Calculated properties

1. tetragonal Ti4VIr3 (I4/mmm): PET-OMat-S (machine-learned potential) atomic volume 14.9 Å^3/atom
2. cubic La2AuGe (Fm-3m): PBEsol (remark: without LO-TO splitting) ω_max(Γ) 125 1/cm
3. In8Al, thin film exposing the (100) face, t ≈ 10 Å, outermost In atoms replaced with Pb: WC E_vac − EF 3.75 eV
4. tetragonal InGa4Sb5(100) surface (I-4), t_film = 14.7 Å: PBEsol surface energy γ 0.66 J/m²
5. orthorhombic Mg2In5Bi(100) surface (Pbam), t_film = 6.8 Å: PBEsol average nearest-neighbour interatomic distance 3.047 angstrom, separation of the film's two opposite outermost atomic planes 5.794 angstrom, minimum distance between any two atoms 3.004 angstrom
6. TaPd9Ga2 (P4/mmm), neutral Pd vacancy (site 4 of 4), 48-atom cell: HSE06 (remark: doubtful: the cells may differ in a second way, such as a distortion that only some of them made, so their differences needn't come from the stated change) mean density of states in a window of roughly ±0.4 eV centred on EF 0.213 states/eV per atom
7. monoclinic InAlPSb (P21/m): PET-OMAD-S (machine-learned potential) formation energy per atom -0.10 eV/atom
8. tetragonal Ti5In11 (P4mm), germanium replacing indium (site 6 of 7), sublattice concentration 1/22: OFR2 (remark: doubtful: it includes the strain energy of another functional's geometry) substitutional energy 0.02 eV
9. La2SbTe3 (P4/nmm): LAK (remark: doubtful) mean density of states in a window of roughly ±0.4 eV centred on EF 0.198 states/eV per atom
10. tetragonal YZrN2 (P4/mmm), titanium replacing yttrium, sublattice concentration 1/8: LDA mean density of states in a window of roughly ±0.4 eV centred on EF 0.268 states/eV per atom
11. trigonal Cd5HgTe6 (P31m): Stillinger-Weber (force field) isotropic aggregate VS 1.744 km s⁻¹, Debye temperature (elastic) 179.3 K
12. tetragonal K2NaCdF6(100) surface (I4/m), t_film = 12.0 Å: PBEsol (remark: doubtful: the average over energy may be far from the value at the Fermi level itself, and can even change the other way) mean density of states in a window of roughly ±0.2 eV centred on EF 1.171 states/eV per atom